DFT results

| Formula | System | Method | Remark | Result |
|---|---|---|---|---|
| Zr-substituted perovskite SrTiO3 (1 Zr on Ti sites per 4 formula units) | film orientation: (001), biaxial strain: +1%, SG: P1 | DFT (LDA) | not checked against measurements; for one orientation of the dopants | energy of the strained cell relative to the stress-free cell 20.0 meV per formula unit; mean biaxial stress (negative if compressive) 3.2 GPa |
| La-doped rutile TiO2 with 2 La replacing Ti and 1 O vacancy per 8 formula units | (101) epilayer commensurately strained on MoO2, most stable atomic arrangement identified, sp. gr. P1 | DFT (LDA) | not checked against measurements; the rutile cell is probably only metastable; the rutile cell is partly reconstructed; for one orientation of the dopants | energy of the strained cell relative to the stress-free cell 58.1 meV per formula unit; mean biaxial stress (negative if compressive) -6.2 GPa; in-plane epitaxial strain applied through basal lattice constant a (positive for tension) -2.96 %; in-plane strain ε_∥ applied via c (> 0 for tension) -9.04 % |
| rutile polymorph of TiO2 | (110) film strained 50% of the way to the lattice of WO2, space group Imma | DFT-PBEsol | not checked against measurements | energy of the strained cell relative to the stress-free cell 44.7 meV per formula unit; mean biaxial stress (negative if compressive) -2.7 GPa; in-plane epitaxial strain applied through basal lattice constant a (positive for tension) 3.23 %; in-plane strain ε_∥ applied via c (> 0 for tension) -2.90 % |
| perovskite-phase CaZrO3 | (110) film, +2% biaxial epitaxial strain, Pnma | r2SCAN+rVV10 | not checked against measurements | energy of the strained cell relative to the stress-free cell 23.6 meV per formula unit; mean biaxial stress (negative if compressive) 3.4 GPa |
| Ruddlesden-Popper Sr3Zr2O7 | (001) film at 0% biaxial strain, space group Cmc21 | r2SCAN+rVV10 | not checked against measurements | energy of the strained cell relative to the stress-free cell -0.1 meV per formula unit; mean biaxial stress (negative if compressive) 0.0 GPa |
| perovskite-phase LaScO3 | film orientation: (111), biaxial strain: +2%, SG: P21/c | r2SCAN+rVV10 | not checked against measurements | energy of the strained cell relative to the stress-free cell 38.2 meV per formula unit; mean biaxial stress (negative if compressive) 4.9 GPa |
| perovskite SrTiO3 with 4 Ba for Sr in 8 formula units | one quasi-random cell, (001) film at +3% biaxial strain, space group Ama2 | r2SCAN+rVV10 | not checked against measurements; for one orientation of the dopants | energy of the strained cell relative to the stress-free cell 57.5 meV per formula unit; mean biaxial stress (negative if compressive) 4.6 GPa |
| Hf-substituted perovskite SrTiO3 (1 Hf on Ti sites per 4 formula units) | film orientation: (110), biaxial strain: 0%, SG: P1 | DFT (LDA) | not checked against measurements; for one orientation of the dopants | energy of the strained cell relative to the stress-free cell 4.1 meV per formula unit; mean biaxial stress (negative if compressive) -0.8 GPa |
| perovskite-phase SrTiO3 | (110) film at -3% biaxial strain, space group Imm2 | DFT-PBEsol | not checked against measurements | energy of the strained cell relative to the stress-free cell 108.5 meV per formula unit; mean biaxial stress (negative if compressive) -10.8 GPa |
| rutile polymorph of TiO2 | (100) film strained 25% of the way to the lattice of RuO2, space group Pnnm | DFT (LDA) | not checked against measurements | energy of the strained cell relative to the stress-free cell 6.9 meV per formula unit; mean biaxial stress (negative if compressive) 2.5 GPa; in-plane epitaxial strain applied through basal lattice constant a (positive for tension) -0.67 %; in-plane strain ε_∥ applied via c (> 0 for tension) 1.35 % |
| Ca-substituted perovskite SrTiO3 (4 Ca on Sr sites per 8 formula units) | one quasi-random cell, (001) film clamped to the lattice of LaNiO3, space group Pm | DFT (LDA) | not checked against measurements; the perovskite cell's tilts and polarity may come from its cation order; for one orientation of the dopants | energy of the strained cell relative to the stress-free cell 35.2 meV per formula unit |
| rutile TiO2 with 1 Mg for Ti and 1 O vacancy in 8 formula units | lowest arrangement found, (101) film clamped to the lattice of SnO2, space group P1 | DFT-PBEsol | not checked against measurements; for one orientation of the dopants | energy of the strained cell relative to the stress-free cell 81.9 meV per formula unit; mean biaxial stress (negative if compressive) 8.3 GPa; in-plane epitaxial strain applied through basal lattice constant a (positive for tension) 3.46 %; in-plane strain ε_∥ applied via c (> 0 for tension) 8.01 % |
| Y-doped rutile TiO2 with 2 Y replacing Ti and 1 O vacancy per 8 formula units | pseudomorphic (110) film on IrO2, lowest-energy arrangement identified, monoclinic Cm | DFT-PBEsol | not checked against measurements; the rutile cell is partly reconstructed; for one orientation of the dopants | energy of the strained cell relative to the stress-free cell 69.7 meV per formula unit; mean biaxial stress (negative if compressive) -1.7 GPa; in-plane epitaxial strain applied through basal lattice constant a (positive for tension) -5.80 %; in-plane strain ε_∥ applied via c (> 0 for tension) 1.10 % |
| rock-salt-structured MgO with Mg-site Be substitution (1 in 16 f.u.) | (111) film coherently strained to TiN, space group Cm | r2SCAN+rVV10 | not checked against measurements | energy of the strained cell relative to the stress-free cell 6.0 meV per formula unit; mean biaxial stress (negative if compressive) 4.4 GPa; in-plane biaxial strain (tensile positive) 1.18 % |
| rutile polymorph of TiO2 | (100) layer lattice-matched to MoO2 by in-plane strain, C2 symmetry | DFT (LDA) | not checked against measurements; one mode may be slightly unstable | energy of the strained cell relative to the stress-free cell 151.8 meV per formula unit; mean biaxial stress (negative if compressive) -9.2 GPa; in-plane epitaxial strain applied through basal lattice constant a (positive for tension) 5.77 %; in-plane strain ε_∥ applied via c (> 0 for tension) -5.52 % |
| perovskite-phase SrSnO3 | (110) film, +2% biaxial epitaxial strain, Pnma | DFT (LDA) | not checked against measurements | energy of the strained cell relative to the stress-free cell 36.9 meV per formula unit; mean biaxial stress (negative if compressive) 4.7 GPa |
| perovskite-phase LaAlO3 | film orientation: (001), biaxial strain: -3%, SG: I4/mcm | DFT-PBEsol | not checked against measurements | energy of the strained cell relative to the stress-free cell 102.7 meV per formula unit; mean biaxial stress (negative if compressive) -11.6 GPa |
| Al-doped rutile TiO2 with 2 Al replacing Ti and 1 O vacancy per 8 formula units | lowest arrangement found, (110) film strained 50% of the way to the lattice of SnO2, space group P1 | r2SCAN+rVV10 | not checked against measurements | energy of the strained cell relative to the stress-free cell 93.1 meV per formula unit; mean biaxial stress (negative if compressive) 12.7 GPa; in-plane epitaxial strain applied through basal lattice constant a (positive for tension) 2.35 %; in-plane strain ε_∥ applied via c (> 0 for tension) 4.19 % |
| Sr5Ti4O13 (Ruddlesden-Popper) | (001) film at -1% biaxial strain, space group Ccce | DFT (LDA) | not checked against measurements | energy of the strained cell relative to the stress-free cell 55.1 meV per formula unit; mean biaxial stress (negative if compressive) -3.4 GPa |
| rutile TiO2 with 2 Al for Ti and 1 O vacancy in 16 formula units | lowest arrangement found, (001) film at 0% biaxial strain, space group Fmm2 | DFT (LDA) | not checked against measurements | energy of the strained cell relative to the stress-free cell 0.0 meV per formula unit; mean biaxial stress (negative if compressive) 0.0 GPa |
| Ca-substituted perovskite SrTiO3 (4 Ca on Sr sites per 8 formula units) | one quasi-random cell, (001) film at +3% biaxial strain, space group Pm | r2SCAN+rVV10 | not checked against measurements; the perovskite cell's tilts and polarity may come from its cation order; for one orientation of the dopants | energy of the strained cell relative to the stress-free cell 60.8 meV per formula unit |
| anatase-structured TiO2 | film orientation: (101), biaxial strain: +1%, SG: C2/m | DFT-PBEsol | not checked against measurements | energy of the strained cell relative to the stress-free cell 5.9 meV per formula unit; mean biaxial stress (negative if compressive) 2.7 GPa |
| anatase TiO2 with 1 Si for Ti in 8 formula units | (001) film at +2% biaxial strain, space group P-42m | DFT (LDA) | not checked against measurements | energy of the strained cell relative to the stress-free cell 26.1 meV per formula unit; mean biaxial stress (negative if compressive) 6.5 GPa |
| rock-salt-structured MgO with Mg-site Be substitution (4 in 16 f.u.) | one special quasirandom structure, (111) epitaxial film, biaxial misfit strain -2%, P1 | r2SCAN+rVV10 | not checked against measurements; for one orientation of the dopants | energy of the strained cell relative to the stress-free cell 14.9 meV per formula unit; mean biaxial stress (negative if compressive) -5.4 GPa |
| Ba-substituted perovskite SrTiO3 (3 Ba on Sr sites per 4 formula units) | lowest arrangement found, (001) film at -3% biaxial strain, space group P4mm | DFT (LDA) | not checked against measurements; for one orientation of the dopants | energy of the strained cell relative to the stress-free cell 103.8 meV per formula unit; mean biaxial stress (negative if compressive) -9.8 GPa |
| rutile TiO2 with 1 Sn for Ti in 8 formula units | (110) film clamped to the lattice of IrO2, space group P1 | r2SCAN+rVV10 | not checked against measurements | energy of the strained cell relative to the stress-free cell 117.3 meV per formula unit; mean biaxial stress (negative if compressive) 5.5 GPa; in-plane epitaxial strain applied through basal lattice constant a (positive for tension) -2.95 %; in-plane strain ε_∥ applied via c (> 0 for tension) 5.97 % |
| rutile TiO2 with 1 Al for Ti and 1 interstitial H in 8 formula units | lowest arrangement found, (110) film at -2% biaxial strain, space group P1 | DFT-PBEsol | not checked against measurements | energy of the strained cell relative to the stress-free cell 39.9 meV per formula unit; mean biaxial stress (negative if compressive) -10.7 GPa |
| perovskite-phase NaTaO3 | (001) film at -3% biaxial strain, space group Pna21 | DFT (LDA) | not checked against measurements | energy of the strained cell relative to the stress-free cell 107.2 meV per formula unit; mean biaxial stress (negative if compressive) -10.3 GPa |
| rutile TiO2 with 1 Al for Ti and 1 Ta for Ti in 8 formula units | lowest arrangement found, (110) film clamped to the lattice of SnO2, space group P1 | DFT-PBEsol | not checked against measurements; functionals give different space groups; for one orientation of the dopants | energy of the strained cell relative to the stress-free cell 308.7 meV per formula unit; mean biaxial stress (negative if compressive) 18.1 GPa; in-plane epitaxial strain applied through basal lattice constant a (positive for tension) 3.85 %; in-plane strain ε_∥ applied via c (> 0 for tension) 8.90 % |
| Ba-substituted perovskite SrTiO3 (1 Ba on Sr sites per 4 formula units) | (001) film clamped to the lattice of SrVO3, space group Cmm2 | r2SCAN+rVV10 | not checked against measurements; for one orientation of the dopants | energy of the strained cell relative to the stress-free cell 86.4 meV per formula unit; mean biaxial stress (negative if compressive) -8.7 GPa; in-plane biaxial strain (tensile positive) -2.70 % |
| perovskite GdScO3 | (001) film at -3% biaxial strain, space group P21/m | DFT (LDA) | not checked against measurements | energy of the strained cell relative to the stress-free cell 109.7 meV per formula unit; mean biaxial stress (negative if compressive) -10.1 GPa |
| perovskite-phase CaHfO3 | film orientation: (001), biaxial strain: -3%, SG: P21/m | DFT-PBEsol | not checked against measurements | energy of the strained cell relative to the stress-free cell 124.4 meV per formula unit; mean biaxial stress (negative if compressive) -10.9 GPa |